According to r²SCAN, Ti<sub>2</sub>NbNi<sub>3</sub>Cu<sub>3</sub>Al<sub>3</sub> (Imm2) has a v<sub>t</sub> (polycrystal) of 3.186 km s⁻¹ and a Debye characteristic temperature from elastic data of 450.9 K.

At the PET-OMat-S (machine-learned potential) level, Zr<sub>6</sub>AlCrO<sub>2</sub> (zirconium aluminum chromium oxide) (Amm2) shows a v<sub>t</sub> (polycrystal) of 3.213 km s⁻¹ and a Debye characteristic temperature from elastic data of 408.9 K.

At the PET-OMAD-S (machine-learned potential) level, Pb4Sn2Te5Se (C2/m) shows a v<sub>t</sub> (polycrystal) of 1.682 km s⁻¹ and a Debye characteristic temperature from elastic data of 176.1 K.

At the SevenNet-0 (machine-learned potential) level, La<sub>2</sub>Al<sub>2</sub>PbGe<sub>3</sub> (lanthanum aluminum lead germanide) (P3m1) shows a v<sub>t</sub> (polycrystal) of 1.187 km s⁻¹ and a Debye characteristic temperature from elastic data of 136.2 K.

At the HSEsol level, Na<sub>2</sub>LaSbTe<sub>2</sub>S<sub>2</sub> (P2/m) shows a v<sub>t</sub> (polycrystal) of 2.171 km s⁻¹ and a Debye characteristic temperature from elastic data of 234.9 K.

According to GFN1-xTB (tight binding), Si<sub>6</sub>Ge<sub>5</sub>C (P31m) has a v<sub>t</sub> (polycrystal) of 3.519 km s⁻¹ and a Debye characteristic temperature from elastic data of 426.7 K.

At the PET-OMat-S (machine-learned potential) level, Hf<sub>4</sub>Ta<sub>4</sub>GaSi<sub>3</sub> (hafnium tantalum gallium silicide) (P2) shows a v<sub>t</sub> (polycrystal) of 2.754 km s⁻¹ and a Debye characteristic temperature from elastic data of 350.6 K.

At the MACE-MPA-0 (machine-learned potential) level, In4Ta3NbO16 (C2) shows a v<sub>t</sub> (polycrystal) of 2.910 km s⁻¹ and a Debye characteristic temperature from elastic data of 417.6 K.